ordered Cs0.5K1.5MgPb (Pm), thallium replacing lead (7-fold site), doped with 12.5% thallium; r²SCAN; lattice constant a 7.123 Å; lattice constant b 6.651 Å; lattice constant c 7.396 Å; mean distance from the doped site to its 2 nearest neighbours 2.868 Å; change in volume per atom 0.136 %
GaHfSb2Zr5 (Amm2); r²SCAN+D3(BJ)-ATM; density of states within about 0.4 eV of the Fermi level 0.402 states/eV per atom
Ca3CuN2O (P4/mmm), (110) surface, 7.4 Å film; PBEsol; surface energy 0.7 J/m2
AuTa5 (Cmmm); EAM (force field) (remark: doubtful: it relaxed to a cell whose proportions differ from the given one's by over 8%); shear modulus (Hill average) 57.66 GPa; Young's modulus (Hill average) 155.9 GPa; Poisson's ratio (Hill average) 0.352; longitudinal speed of sound in a polycrystal 3.896 km/s; transverse speed of sound in a polycrystal 1.861 km/s; elastic Debye temperature 236.4 K
ordered AlP0.25As0.25Sb0.5 (Amm2); HSE06; theoretical widest gap near the Fermi level 1.274 eV; theoretical gap between filled and empty levels 1.274 eV
BiIn2Te (Cmcm), (010) slab, 8.9 Å thick film; r²SCAN; surface energy 0.3 J/m2
AlBaFO4Sr2 (I4/mcm), bismuth replacing strontium, substituted fraction x = 1/8; LDA; net spin moment of the cell 1 μB; largest spin moment on one atom 0.292 μB
SSeSnZn (P3m1), nanosheet, 1-layer; HISS (remark: doubtful); electron affinity 3.8 eV
SnZnO2 (P-1), neutral Zn vacancy (site 1 of 2), 32-atom cell; HSE06; mean outward shift of the defect site's first shell of neighbours 0.294 Å; largest shift of a host atom 0.837 Å
CoGa4Ni3Y2 (P-4m2); LDA; density of states within about 0.4 eV of the Fermi level 0.710 states/eV per atom
BiBrCaS2 (C2/m); r²SCAN+D3(BJ)+SOC; mean electron effective mass 0.59 m_e
AlGa2Ni3 (P-3m1), (11-20) slab, 8.1 Å thick film; BLYP (remark: doubtful: it includes the strain energy of another functional's geometry); surface energy 0.5 J/m2
NaCuZr2F11 (P-1), neutral Ar interstitial, 30-atom cell, from the pure elements; r²SCAN+rVV10 (remark: doubtful: it includes the strain energy of another functional's geometry); formation energy 1.3 eV
CuHf2Si4 (Cmcm), (001) slab, 9.1 Å thick film; HISS (remark: doubtful: it includes the strain energy of another functional's geometry); surface energy 2.1 J/m2
Al5P3As2, (010) film, about 8 Å thick ({110} on the underlying cubic axes), with N for the outermost As; PBEsol; ionization energy 5.3 eV
ordered Cd0.2Zn0.8Se0.8Te0.2 (Imm2); r²SCAN; formation energy -0.8 eV/atom
AsLa2Se (R-3m), neutral oxygen in an interstitial position, 28 atoms per supercell; r²SCAN; density of states within about 0.4 eV of the Fermi level 0.337 states/eV per atom
Cr3Hf2W (R-3m); r²SCAN+rVV10; density of states within about 0.4 eV of the Fermi level 0.596 states/eV per atom
Co2Ni2Pd (I4/mmm); PBEsol; formation energy 0.1 eV/atom
PPt3Sr (C2/m), palladium replacing platinum (12-fold site), substituted fraction x = 1/18; r²SCAN; lattice constant a 8.313 Å; lattice constant b 8.241 Å; lattice constant c 5.394 Å; mean distance from the doped site to its 2 nearest neighbours 2.405 Å; change in volume per atom 0.209 %
ordered Hf0.5Ti0.5NiSi (R3m), (11-20) slab, 6.0 Å thick film; HSE06 (remark: doubtful: the run may have ended in a false, metastable or unconverged electronic or spin state); theoretical band gap 0.0 eV
C2S2YZr3 (P3m1), (11-20) slab, 3.4 Å thick film; PBEsol; surface energy 1.8 J/m2
KRhTe2 (R-3m), platinum replacing rhodium, substituted fraction x = 1/7; PET-OMat-S (machine-learned potential); substitution energy 0.1 eV
Al5TiW2 (P4/mmm), neutral titanium vacancy defect, 32 atoms per supercell; N12; density of states within about 0.4 eV of the Fermi level 0.549 states/eV per atom
Sc2WBiO8 (Cmmm), (010) surface, 6.9 Å film; r²SCAN+rVV10; density of states within about 0.2 eV of the Fermi level 0.137 states/eV per atom
Rh4CuZnGa2 (P4/mmm), Ag substituting for Cu, 1 in 4; PET-OMat-S (machine-learned potential); substitution energy 0.8 eV
AgLaYZn (P4mm), (110) slab, 5.1 Å thick film; r²SCAN; density of states within about 0.2 eV of the Fermi level 1.225 states/eV per atom
wolframite-type magnesium molybdate, cadmium replacing molybdenum, substituted fraction x = 1/4; r²SCAN+D3(BJ); net spin moment of the cell 4 μB; largest spin moment on one atom 0.888 μB
Rh2YZn2 (P4/mbm), (100) slab, 7.2 Å thick film; PBEsol; surface energy 1.9 J/m2
AgPd4 (R-3m), neutral palladium vacancy defect (next to 12 Pd), Pd-rich environment, 35 atoms per supercell; PET-MAD-S 1.6 (machine-learned potential); formation energy 1.5 eV
Co4Ni (Immm); GAM; density of states within about 0.2 eV of the Fermi level 1.107 states/eV per atom; spin polarisation near the Fermi level -77.02 %; largest spin moment on one atom 1.808 μB
BaF5La (C2/c), potassium replacing barium, substituted fraction x = 1/6; PBEsol (remark: doubtful: the moment doesn't fit the electron count, so bands are partly filled on this k-mesh); net spin moment of the cell 0.854 μB; largest spin moment on one atom 0.049 μB